zincblende indium phosphide (F-43m), P-site O paired with In-site Si, charge 0, atom: P with 1 Si at 2.28 Å and 3 In at 2.58 to 2.62 Å, 2.3 Å from the defect
functional: HSE06 ΔSCF on r²SCAN geometries
remark: such values missed their lab check, which had only other elements; one k-point can split like atoms by about 0.3 eV
ΔBE(P 2p) vs. defect-free bulk: 0.32 eV